DFT results

the polar Pca2₁ phase of ZrO₂ with 12.5 cat.% Ce ((001) film at -2% biaxial strain, one quasi-random Zr28Ce4O64 cell, single domain, axis 1 the long one and 3 along the polarization as counted from fluorite) was studied in DFT (PBEsol) (remark: not checked against measurements), where its piezoelectric stress constant e33 equals -0.92 C/m2, its piezoelectric stress constant e31 equals -0.37 C/m2, its piezoelectric stress constant e32 equals -1.71 C/m2, its piezoelectric stress constant e15 equals 0.07 C/m2 and its piezoelectric stress constant e24 equals 0.90 C/m2. Mg/Hf co-substituted wurtzite Al₀.₇₅Sc₀.₂₅N with cation-site fractions of 8.33% Mg and 8.33% Hf (stress-free, one quasi-random Al28Sc12Hf4Mg4N48 cell, single domain) was studied in DFT (LDA) (remark: not checked against measurements), where its piezoelectric stress constant e33 equals 3.16 C/m2, its piezoelectric stress constant e31 equals -0.84 C/m2, its piezoelectric stress constant e15 equals -0.25 C/m2 and its piezoelectric modulus e31,f of a laterally clamped film equals -3.58 C/m2. polar orthorhombic (Pca21) Hf0.5Zr0.5O2 with Sn on 12.5% of the cation sites (stress-free, one quasi-random Hf14Zr14Sn4O64 cell, single domain, axis 1 the long one and 3 along the polarization as counted from fluorite) was studied in DFT (r2SCAN) (remark: not checked against measurements), where its piezoelectric stress constant e33 equals -2.29 C/m2, its piezoelectric stress constant e31 equals -3.62 C/m2, its piezoelectric stress constant e32 equals -2.21 C/m2, its piezoelectric stress constant e15 equals -0.52 C/m2 and its piezoelectric stress constant e24 equals 0.45 C/m2. Within DFT (LDA), polar orthorhombic (Pca21) HfO2 with Sr on 3.12% of the cation sites and compensating vacancies on 1.56% of the O sites ((111) film at -2% biaxial strain, one quasi-random Hf31SrO63 cell, single domain, axis 1 the long one and 3 along the polarization as counted from fluorite) (remark: not checked against measurements) is found to have a piezoelectric stress constant e33 of -2.02 C/m2, a piezoelectric stress constant e31 of -1.01 C/m2, a piezoelectric stress constant e32 of -1.67 C/m2, a piezoelectric stress constant e15 of -0.09 C/m2 and a piezoelectric stress constant e24 of 0.66 C/m2. Within DFT (PBEsol), Pca2₁ Hf₀.₇₅Zr₀.₂₅O₂ (stress-free, one quasi-random Hf24Zr8O64 cell, single domain, axis 1 the long one and 3 along the polarization as counted from fluorite) (remark: not checked against measurements) is found to have a piezoelectric stress constant e33 of -1.39 C/m2, a piezoelectric stress constant e31 of -1.53 C/m2, a piezoelectric stress constant e32 of -1.49 C/m2, a piezoelectric stress constant e15 of -0.23 C/m2 and a piezoelectric stress constant e24 of 0.71 C/m2. vacancy-compensated Ni-doped Pca2₁ ZrO₂, Ni on 6.25% of cation sites and vacancies on 3.12% of O sites (stress-free, one quasi-random Zr30Ni2O62 cell, single domain, axis 1 the long one and 3 along the polarization as counted from fluorite) was studied in hybrid DFT (HSE06) (remark: not checked against measurements), where its piezoelectric stress constant e33 equals -0.76 C/m2, its piezoelectric stress constant e31 equals -1.13 C/m2, its piezoelectric stress constant e32 equals -1.38 C/m2, its piezoelectric stress constant e15 equals -0.13 C/m2 and its piezoelectric stress constant e24 equals 0.70 C/m2. vacancy-compensated Nd-doped Pca2₁ HfO₂, Nd on 6.25% of cation sites and vacancies on 1.56% of O sites ((111) film at 0% biaxial strain, one quasi-random Hf30Nd2O63 cell, single domain, axis 1 the long one and 3 along the polarization as counted from fluorite) was studied in DFT (PBEsol) (remark: not checked against measurements), where its piezoelectric stress constant e33 equals -1.36 C/m2, its piezoelectric stress constant e31 equals -1.46 C/m2, its piezoelectric stress constant e32 equals -1.42 C/m2, its piezoelectric stress constant e15 equals -0.23 C/m2 and its piezoelectric stress constant e24 equals 0.65 C/m2. Within DFT (PBEsol), vacancy-compensated La-doped Pca2₁ HfO₂, La on 6.25% of cation sites and vacancies on 1.56% of O sites ((111) film at +1% biaxial strain, one quasi-random Hf30La2O63 cell, single domain, axis 1 the long one and 3 along the polarization as counted from fluorite) (remark: not checked against measurements) is found to have a piezoelectric stress constant e33 of -1.34 C/m2, a piezoelectric stress constant e31 of -1.97 C/m2, a piezoelectric stress constant e32 of -1.56 C/m2, a piezoelectric stress constant e15 of -0.35 C/m2 and a piezoelectric stress constant e24 of 0.61 C/m2. Ca-doped wurtzite AlN with 12.5% cation substitution and compensating N vacancies on 4.17% of N sites (stress-free, one quasi-random Al42Ca6N46 cell, single domain) was studied in r2SCAN+rVV10 (remark: not checked against measurements), where its piezoelectric stress constant e33 equals 1.69 C/m2, its piezoelectric stress constant e31 equals -0.64 C/m2, its piezoelectric stress constant e15 equals -0.41 C/m2 and its piezoelectric modulus e31,f of a laterally clamped film equals -1.26 C/m2. Within DFT (PBEsol), polar orthorhombic (Pca21) ZrO2 with La on 6.25% of the cation sites, Al on 6.25% of the cation sites and compensating vacancies on 3.12% of the O sites (stress-free, one quasi-random Zr28La2Al2O62 cell, single domain, axis 1 the long one and 3 along the polarization as counted from fluorite) (remark: not checked against measurements; the polar phase is strongly distorted) is found to have a piezoelectric stress constant e33 of -1.50 C/m2, a piezoelectric stress constant e31 of 0.80 C/m2, a piezoelectric stress constant e32 of -2.31 C/m2, a piezoelectric stress constant e15 of 0.17 C/m2 and a piezoelectric stress constant e24 of 1.19 C/m2. Within DFT (LDA), La-doped wurtzite AlN with La on 33.3% of cation sites ((0001) film at -1% biaxial strain, one quasi-random Al32La16N48 cell, single domain) (remark: not checked against measurements) is found to have a piezoelectric stress constant e33 of 1.18 C/m2, a piezoelectric stress constant e31 of -0.92 C/m2, a piezoelectric stress constant e15 of -0.92 C/m2 and a piezoelectric modulus e31,f of a laterally clamped film of -1.43 C/m2. vacancy-compensated Pr-doped Pca2₁ ZrO₂, Pr on 6.25% of cation sites and vacancies on 1.56% of O sites (stress-free, one quasi-random Zr30Pr2O63 cell, single domain, axis 1 the long one and 3 along the polarization as counted from fluorite) was studied in DFT (r2SCAN) (remark: not checked against measurements), where its piezoelectric stress constant e33 equals -1.53 C/m2, its piezoelectric stress constant e31 equals -1.83 C/m2, its piezoelectric stress constant e32 equals -1.91 C/m2, its piezoelectric stress constant e15 equals -0.33 C/m2 and its piezoelectric stress constant e24 equals 0.69 C/m2. Within hybrid DFT (HSE06), Mg/Hf co-substituted wurtzite Al₀.₆₇Sc₀.₃₃N with cation-site fractions of 4.17% Mg and 4.17% Hf (stress-free, one quasi-random Al28Sc16Hf2Mg2N48 cell, single domain) (remark: not checked against measurements) is found to have a piezoelectric stress constant e33 of 2.72 C/m2, a piezoelectric stress constant e31 of -0.73 C/m2, a piezoelectric stress constant e15 of -0.22 C/m2 and a piezoelectric modulus e31,f of a laterally clamped film of -2.69 C/m2. Li/Zr co-substituted wurtzite GaN with cation-site fractions of 2.08% Li and 4.17% Zr (stress-free, one quasi-random Ga45Zr2LiN48 cell, single domain) was studied in DFT (LDA) (remark: not checked against measurements), where its piezoelectric stress constant e33 equals 1.00 C/m2, its piezoelectric stress constant e31 equals -0.49 C/m2, its piezoelectric stress constant e15 equals -0.32 C/m2 and its piezoelectric modulus e31,f of a laterally clamped film equals -0.78 C/m2. Si- and Ce-codoped o-ZrO₂ (Pca2₁), Si at 6.25% and Ce at 6.25% of the cation sublattice (stress-free, one quasi-random Zr28Si2Ce2O64 cell, single domain, axis 1 the long one and 3 along the polarization as counted from fluorite) was studied in DFT (LDA) (remark: not checked against measurements), where its piezoelectric stress constant e33 equals -2.06 C/m2, its piezoelectric stress constant e31 equals -1.41 C/m2, its piezoelectric stress constant e32 equals -1.86 C/m2, its piezoelectric stress constant e15 equals -0.14 C/m2 and its piezoelectric stress constant e24 equals 0.97 C/m2. Within DFT (PBEsol), polar orthorhombic (Pca21) HfO2 with V on 6.25% of the cation sites and N on 3.12% of the anion sites (stress-free, one quasi-random Hf30V2O62N2 cell, single domain, axis 1 the long one and 3 along the polarization as counted from fluorite) (remark: not checked against measurements) is found to have a piezoelectric stress constant e33 of -1.78 C/m2, a piezoelectric stress constant e31 of -2.87 C/m2, a piezoelectric stress constant e32 of -2.08 C/m2, a piezoelectric stress constant e15 of -0.57 C/m2 and a piezoelectric stress constant e24 of 0.55 C/m2. wurtzite GaN with Mg on 25% of the cation sites and Zr on 25% of the cation sites (stress-free, one quasi-random Ga24Mg12Zr12N48 cell, single domain) was studied in DFT (LDA) (remark: not checked against measurements), where its piezoelectric stress constant e33 equals 3.02 C/m2, its piezoelectric stress constant e31 equals -0.59 C/m2, its piezoelectric stress constant e15 equals -0.30 C/m2 and its piezoelectric modulus e31,f of a laterally clamped film equals -2.84 C/m2. Within DFT (PBEsol), vacancy-compensated In-doped Pca2₁ ZrO₂, In on 6.25% of cation sites and vacancies on 1.56% of O sites ((111) film at 0% biaxial strain, one quasi-random Zr30In2O63 cell, single domain, axis 1 the long one and 3 along the polarization as counted from fluorite) (remark: not checked against measurements) is found to have a piezoelectric stress constant e33 of -1.34 C/m2, a piezoelectric stress constant e31 of -1.40 C/m2, a piezoelectric stress constant e32 of -1.54 C/m2, a piezoelectric stress constant e15 of -0.17 C/m2 and a piezoelectric stress constant e24 of 0.73 C/m2. vacancy-compensated Y-doped Pca2₁ ZrO₂, Y on 6.25% of cation sites and vacancies on 1.56% of O sites ((001) film at +2% biaxial strain, one quasi-random Zr30Y2O63 cell, single domain, axis 1 the long one and 3 along the polarization as counted from fluorite) was studied in DFT (r2SCAN) (remark: not checked against measurements), where its piezoelectric stress constant e33 equals -1.97 C/m2, its piezoelectric stress constant e31 equals -3.11 C/m2, its piezoelectric stress constant e32 equals -2.13 C/m2, its piezoelectric stress constant e15 equals -0.57 C/m2 and its piezoelectric stress constant e24 equals 0.50 C/m2. Zn/V co-substituted wurtzite AlN with cation-site fractions of 8.33% Zn and 4.17% V (stress-free, one quasi-random Al42Zn4V2N48 cell, single domain) was studied in DFT (PBEsol) (remark: not checked against measurements), where its piezoelectric stress constant e33 equals 1.50 C/m2, its piezoelectric stress constant e31 equals -0.59 C/m2, its piezoelectric stress constant e15 equals -0.31 C/m2 and its piezoelectric modulus e31,f of a laterally clamped film equals -1.08 C/m2. Ca/Ge co-substituted wurtzite GaN with cation-site fractions of 16.7% Ca and 16.7% Ge (stress-free, one quasi-random Ga32Ca8Ge8N48 cell, single domain) was studied in DFT (r2SCAN) (remark: not checked against measurements), where its piezoelectric stress constant e33 equals 0.77 C/m2, its piezoelectric stress constant e31 equals -0.42 C/m2, its piezoelectric stress constant e15 equals -0.29 C/m2 and its piezoelectric modulus e31,f of a laterally clamped film equals -0.69 C/m2. Within DFT (r2SCAN), Gd-doped wurtzite AlN with Gd on 16.7% of cation sites ((0001) film at 0% biaxial strain, one quasi-random Al40Gd8N48 cell, single domain) (remark: not checked against measurements) is found to have a piezoelectric stress constant e33 of 1.54 C/m2, a piezoelectric stress constant e31 of -0.66 C/m2, a piezoelectric stress constant e15 of -0.39 C/m2 and a piezoelectric modulus e31,f of a laterally clamped film of -1.24 C/m2. Within DFT (LDA), vacancy-compensated Ca-doped Pca2₁ HfO₂, Ca on 3.12% of cation sites and vacancies on 1.56% of O sites ((111) film at 0% biaxial strain, one quasi-random Hf31CaO63 cell, single domain, axis 1 the long one and 3 along the polarization as counted from fluorite) (remark: not checked against measurements) is found to have a piezoelectric stress constant e33 of -1.36 C/m2, a piezoelectric stress constant e31 of -1.05 C/m2, a piezoelectric stress constant e32 of -1.34 C/m2, a piezoelectric stress constant e15 of -0.13 C/m2 and a piezoelectric stress constant e24 of 0.66 C/m2. Within DFT (LDA), polar orthorhombic (Pca21) ZrO2 with Gd on 12.5% of the cation sites, Ti on 6.25% of the cation sites and compensating vacancies on 3.12% of the O sites (stress-free, one quasi-random Zr26Gd4Ti2O62 cell, single domain, axis 1 the long one and 3 along the polarization as counted from fluorite) (remark: not checked against measurements; the polar phase is strongly distorted) is found to have a piezoelectric stress constant e33 of -0.65 C/m2, a piezoelectric stress constant e31 of -0.06 C/m2, a piezoelectric stress constant e32 of -0.44 C/m2, a piezoelectric stress constant e15 of 0.14 C/m2 and a piezoelectric stress constant e24 of 0.85 C/m2. Within DFT (PBEsol), vacancy-compensated In-doped Pca2₁ HfO₂, In on 12.5% of cation sites and vacancies on 3.12% of O sites (stress-free, one quasi-random Hf28In4O62 cell, single domain, axis 1 the long one and 3 along the polarization as counted from fluorite) (remark: not checked against measurements) is found to have a piezoelectric stress constant e33 of -1.14 C/m2, a piezoelectric stress constant e31 of -1.36 C/m2, a piezoelectric stress constant e32 of -1.09 C/m2, a piezoelectric stress constant e15 of -0.13 C/m2 and a piezoelectric stress constant e24 of 0.60 C/m2. Within DFT (PBEsol), wurtzite AlN with Mg on 16.7% of the cation sites and Hf on 16.7% of the cation sites ((0001) film at +3% biaxial strain, one quasi-random Al32Mg8Hf8N48 cell, single domain) (remark: not checked against measurements) is found to have a piezoelectric stress constant e33 of 3.76 C/m2, a piezoelectric stress constant e31 of -0.68 C/m2, a piezoelectric stress constant e15 of -0.11 C/m2 and a piezoelectric modulus e31,f of a laterally clamped film of -4.22 C/m2. Within r2SCAN+rVV10, polar orthorhombic (Pca21) HfO2 with Fe on 18.8% of the cation sites and compensating vacancies on 4.69% of the O sites (stress-free, one quasi-random Hf26Fe6O61 cell, single domain, axis 1 the long one and 3 along the polarization as counted from fluorite) (remark: not checked against measurements) is found to have a piezoelectric stress constant e33 of -1.52 C/m2, a piezoelectric stress constant e31 of -1.63 C/m2, a piezoelectric stress constant e32 of -1.43 C/m2, a piezoelectric stress constant e15 of -0.11 C/m2 and a piezoelectric stress constant e24 of 0.53 C/m2. Sc-doped wurtzite GaN with Sc on 8.33% of cation sites ((0001) film at 0% biaxial strain, one quasi-random Ga44Sc4N48 cell, single domain) was studied in DFT (LDA) (remark: not checked against measurements), where its piezoelectric stress constant e33 equals 1.02 C/m2, its piezoelectric stress constant e31 equals -0.49 C/m2, its piezoelectric stress constant e15 equals -0.31 C/m2 and its piezoelectric modulus e31,f of a laterally clamped film equals -0.81 C/m2. Ti/C co-substituted wurtzite AlN (4.17% of cation sites Ti, 4.17% of anion sites C) (stress-free, one quasi-random Al46Ti2C2N46 cell, single domain) was studied in DFT (LDA) (remark: not checked against measurements), where its piezoelectric stress constant e33 equals 1.71 C/m2, its piezoelectric stress constant e31 equals -0.65 C/m2, its piezoelectric stress constant e15 equals -0.32 C/m2 and its piezoelectric modulus e31,f of a laterally clamped film equals -1.22 C/m2. Within DFT (LDA), wurtzite AlN with Ca on 16.7% of the cation sites and Hf on 16.7% of the cation sites ((0001) film at +1% biaxial strain, one quasi-random Al32Ca8Hf8N48 cell, single domain) (remark: not checked against measurements) is found to have a piezoelectric stress constant e33 of 2.27 C/m2, a piezoelectric stress constant e31 of -0.69 C/m2, a piezoelectric stress constant e15 of -0.27 C/m2 and a piezoelectric modulus e31,f of a laterally clamped film of -2.10 C/m2. wurtzite AlN doped with 8.33% B on the cation sites, with the dopants aligned in continuous columns along the c axis (stress-free, Al44B4N48 cell, single domain) was studied in hybrid DFT (HSE06) (remark: not checked against measurements), where its piezoelectric stress constant e33 equals 1.53 C/m2, its piezoelectric stress constant e31 equals -0.57 C/m2, its piezoelectric stress constant e15 equals -0.26 C/m2 and its piezoelectric modulus e31,f of a laterally clamped film equals -1.03 C/m2. Within r2SCAN+rVV10, Sc-doped wurtzite AlN with Sc on 45.8% of cation sites (stress-free, one quasi-random Al26Sc22N48 cell, single domain) (remark: functionals disagree widely) is found to have a piezoelectric stress constant e33 of 3.36 C/m2.